| compound | system | theory | largest Hf–O(water) Wiberg bond index |
|---|---|---|---|
| [Hf(C₅H₇NO₄)(OH)₂(H₂O)₂] dissolved in water | distorted pentagonal bipyramidal, singlet, ligand bound by 1 amine N and 2 carboxyl O; ligand, in any protonation state: L-glutamate | ωB97M-V/SMD//B3LYP-D4 with no outer waters | 0.34 |